First-principles data

formula & case & method & remark & result \\
\hline
reaction cyclo[CCHCHCHCHCH]* → CHCHCHCHCCH* on N/Ti-terminated TiN(100) & - & r2SCAN+rVV10//rev-vdW-DF2 & the same calculation in rev-vdW-DF2 missed its lab check & activation energy (E_a) relative to the adsorbed reactant state 2.76 eV \\
fragmentation of adsorbed CH3C(C)CH into CH3CC and CH adspecies on Si-terminated Mo5Si3(110) & - & RPBE//rev-vdW-DF2 & - & activation energy (E_a) relative to the adsorbed reactant state 0.82 eV \\
SiH3SiH2(a) → SiH3(a) + SiH2(a) on the ruthenium (10-15) surface & - & rev-vdW-DF2 & this method missed its lab check; an adsorbate has partly split; a lower path, on which other bonds change too, may exist & activation energy (E_a) relative to the adsorbed reactant state 0.30 eV \\
surface reaction Al(CH3CH(CH2)CH3)3Br(ads) → Al(CH3CH(CH2)CH3)3(ads) + Br(ads) on Al3Ti(110) with Al termination & - & optB88-vdW//rev-vdW-DF2 & the same calculation in rev-vdW-DF2 missed its lab check & activation energy (E_a) relative to the adsorbed reactant state 0.46 eV \\
decomposition of surface-bound HCOOH to surface-bound HCOO and H on Mo(110) with 10.7 coadsorbed O atoms per nm² & 1.12 nm² surface supercell & optB88-vdW//rev-vdW-DF2 & the same calculation in rev-vdW-DF2 missed its lab check on clean surfaces' barriers; the layer rearranges into a lower form than its reference; the layer has a lower arrangement that the search missed; counts from the reactant's rearranged layer; the top may be too high, as its layer is in a higher form than the reactant's & activation energy (E_a) relative to the adsorbed reactant state 1.02 eV; activation energy of the reverse reaction from the separately adsorbed products 2.09 eV \\
SiCl2N(C(CH3)(NCH3))(CH3)* → SiClN(C(CH3)(NCH3))(CH3)* + Cl* on the Co/Si-terminated CoSi(100) surface & - & rev-vdW-DF2 & this method missed its lab check & activation energy (E_a) relative to the adsorbed reactant state 0.71 eV \\
reaction HI* → H* + I* on Al/Ni-terminated NiAl(110) precovered with 4.3 I per nm² & 0.94 nm² surface supercell & optB88-vdW//rev-vdW-DF2 & the same calculation in rev-vdW-DF2 missed its lab check on clean surfaces' barriers; the top lies below the separated reactants or products & activation energy (E_a) relative to the adsorbed reactant state -0.06 eV; activation energy of the reverse reaction from the separately adsorbed products 1.00 eV \\
bromine transfer from adsorbed Al(CH3CH(CH2)CH3)Br to the Al/Sc-terminated Al3Sc(111) surface leaving adsorbed Al(CH3CH(CH2)CH3) & - & RPBE//rev-vdW-DF2 & - & activation energy (E_a) relative to the adsorbed reactant state 0.10 eV \\
reaction SiBr* → Br* + Si* on Si-terminated HfSi(210) (axes b < c < a) & - & r2SCAN+rVV10//rev-vdW-DF2 & the same calculation in rev-vdW-DF2 missed its lab check & activation energy (E_a) relative to the adsorbed reactant state 0.12 eV \\
the reaction cyclo[CH2CH2CH2CHCH]* → cyclo[CH2CH2CHCHCH]* + H* on Si-terminated CoSi2(111) & - & rev-vdW-DF2 & this method missed its lab check & activation energy (E_a) relative to the adsorbed reactant state 0.74 eV; E_TS − E(gas-phase reactant) -0.03 eV \\
reaction Cu(cyclo[CCHCHCHCH])(P(CH3)3)* → Cu(P(CH3)3)* + cyclo[CCHCHCHCH]* on Cu(111) & - & optB88-vdW//rev-vdW-DF2 & the same calculation in rev-vdW-DF2 missed its lab check; the top lies below the separated reactants or products & activation energy (E_a) relative to the adsorbed reactant state 0.67 eV \\
the reaction Ta(N(CH3)2)3* → Ta(N(CH3)2)2* + N(CH3)2* on Si-terminated TaSi2(10-12) & - & rev-vdW-DF2 & this method missed its lab check; the barrier may be too low, as DFT didn't follow the whole path & activation energy (E_a) relative to the adsorbed reactant state 0.45 eV \\
loss of one I atom from adsorbed AlClI to the Al/Rh-terminated RhAl(110) surface, leaving AlCl* and I* & - & optB88-vdW//rev-vdW-DF2 & the same calculation in rev-vdW-DF2 missed its lab check; a pose with a barely broken bond is lower; DFT didn't follow the whole path & activation energy (E_a) relative to the adsorbed reactant state 0.03 eV \\
decomposition AlHBr* → AlH* + Br* over Al-terminated γ-TiAl(110) & - & rev-vdW-DF2 & this method missed its lab check & activation energy (E_a) relative to the adsorbed reactant state 0.19 eV \\
the reaction CH3CH2CH2CH2* → CH3CH2CHCH2* + H* on Rh(111) & - & rev-vdW-DF2 & this method missed its lab check & activation energy (E_a) relative to the adsorbed reactant state 0.32 eV \\
bond cleavage in Ta(NH3)F* yielding Ta(NH3)* + F* on ε-TaN(10-11) terminated by N atoms & - & optB88-vdW//rev-vdW-DF2 & the same calculation in rev-vdW-DF2 missed its lab check & activation energy (E_a) relative to the adsorbed reactant state 1.01 eV \\
NiHCl* dissociation to NiCl* + H* at the (111) surface of nickel & - & optB88-vdW//rev-vdW-DF2 & the same calculation in rev-vdW-DF2 missed its lab check & activation energy (E_a) relative to the adsorbed reactant state 0.26 eV \\
CH3CHCHC_ads → CH2CHCHC_ads + H_ads on aluminum-terminated theta-phase CuAl2(001) & - & rev-vdW-DF2 & this method missed its lab check & activation energy (E_a) relative to the adsorbed reactant state 1.22 eV \\
Al(C2H5)3F(ads) → Al(C2H5)3(ads) + F(ads) on Al-terminated Al3Ta(110) & - & r2SCAN+rVV10//rev-vdW-DF2 & the same calculation in rev-vdW-DF2 missed its lab check; only an estimate, as no saddle converged & activation energy (E_a) relative to the adsorbed reactant state 1.03 eV \\
surface reaction Al(N(CH3)3)_ad → Al_ad + N(CH3)3_ad on the (0001) facet of Co & - & r2SCAN+rVV10//rev-vdW-DF2 & the same calculation in rev-vdW-DF2 missed its lab check & activation energy (E_a) relative to the adsorbed reactant state 1.07 eV \\
CHOH* dissociation into COH* and H* on the Si-terminated C49-TiSi2(021) surface (a < c < b) & - & optB88-vdW//rev-vdW-DF2 & the same calculation in rev-vdW-DF2 missed its lab check & activation energy (E_a) relative to the adsorbed reactant state 0.91 eV \\
the reaction SiF2N(CH3)2* → SiFN(CH3)2* + F* on Si-terminated hexagonal MoSi2(10-11) & - & r2SCAN+rVV10//rev-vdW-DF2 & the same calculation in rev-vdW-DF2 missed its lab check; the surface itself rearranges; the barrier may be too low, as DFT didn't follow the whole path & activation energy (E_a) relative to the adsorbed reactant state 0.83 eV \\
surface reaction SiBrCH3_ads → CH3_ads + SiBr_ads on tetragonal WSi2(112), Si termination & - & r2SCAN+rVV10//rev-vdW-DF2 & the same calculation in rev-vdW-DF2 missed its lab check; a much lower path may exist & activation energy (E_a) relative to the adsorbed reactant state 1.37 eV \\
fragmentation of adsorbed Ni(CH2CHCH2)2 into Ni(CH2CHCH2) and CH2CHCH2 adspecies on Si-terminated NiSi2(111) & - & rev-vdW-DF2 & this method missed its lab check & activation energy (E_a) relative to the adsorbed reactant state 0.17 eV; E_TS − E(gas-phase reactant) -2.73 eV \\
the reaction Al(CH3)2F* → Al(CH3)F* + CH3* on Al-terminated RuAl(100) & - & RPBE//rev-vdW-DF2 & the saddle has no imaginary mode on a rigid slab & activation energy (E_a) relative to the adsorbed reactant state 0.68 eV; E_TS − E(gas-phase reactant) -0.42 eV \\
loss of one H atom from adsorbed (CH3)2NNH2 to the Hf/N-terminated HfN(100) surface, leaving CH3N(CH3)NH* and H* & - & rev-vdW-DF2 & this method missed its lab check; the program warned about an electronic state; the barrier may be too low, as DFT didn't follow the whole path & activation energy (E_a) relative to the adsorbed reactant state 0.62 eV; E_TS − E(gas-phase reactant) -0.81 eV \\
reaction Ir(CH3CH(CH2)CH3)F5* → Ir(CH3C(CH2)CH3)F5* + H* on Al/Ir-terminated IrAl(110) & - & optB88-vdW//rev-vdW-DF2 & the same calculation in rev-vdW-DF2 missed its lab check; a bond is so stretched that an adsorbate may be little more than its pieces & activation energy (E_a) relative to the adsorbed reactant state 0.76 eV \\
SiF3CH3* dissociation to SiF2CH3* + F* at the (110) surface of tungsten & - & r2SCAN+rVV10//rev-vdW-DF2 & the same calculation in rev-vdW-DF2 missed its lab check; DFT didn't follow the whole path & activation energy (E_a) relative to the adsorbed reactant state 0.22 eV; E_TS − E(gas-phase reactant) -0.22 eV \\
elementary step SiI2CH2CHCH2* → CH2CHCH2* + SiI2* on Si-terminated RhSi(011) in the MnP structure (b < a < c setting) & - & r2SCAN+rVV10//rev-vdW-DF2 & the same calculation in rev-vdW-DF2 missed its lab check; the barrier may be far too high, as the path may not begin at the reactant's lowest pose & activation energy (E_a) relative to the adsorbed reactant state 0.75 eV \\
Si3H8* → SiH3SiH2* + SiH3* reaction on silicon-terminated PtSi(011) (axes b < a < c) & - & r2SCAN+rVV10//rev-vdW-DF2 & the same calculation in rev-vdW-DF2 missed its lab check & activation energy (E_a) relative to the adsorbed reactant state 0.54 eV; E_TS − E(gas-phase reactant) 0.02 eV \\
ligand dissociation step Nb(cyclo[CCHCHCHCH])(ad) → cyclo[CCHCHCHCH](ad) + Nb(ad) on the Si-terminated (10-12) facet of NbSi2 & - & optB88-vdW//rev-vdW-DF2 & the same calculation in rev-vdW-DF2 missed its lab check; the surface itself rearranges; a much lower path may exist; DFT didn't follow the whole path; the saddle is mainly another motion than the bond's breaking & activation energy (E_a) relative to the adsorbed reactant state 2.73 eV \\
the reaction BHOC(CF3)(CHC(CF3)(O))* → hfac* + BH* on Ir(111) & hfac: hexafluoroacetylacetonate & RPBE//rev-vdW-DF2 & - & activation energy (E_a) relative to the adsorbed reactant state 1.00 eV \\